Simulation summary

## ($\bar{1}$11)-oriented monoclinic HfO$_{2}$ after surface hydroxylation (2.3 × 10¹⁴ terminal and 2.3 × 10¹⁴ bridging OH groups/cm²), surface O atom (bonded to 3 Hf, and to In of the adsorbate; 1.4 Å below the adsorbate-free surface's top heavy atom) beside intact adsorbed InCl3, surface coverage 0.76 nm⁻²
r²SCAN+rVV10 results
shortest bond length O-Hf: 2.13 Å
longest bond length O-Hf: 2.28 Å
bond length O-In (to the adsorbate): 2.29 Å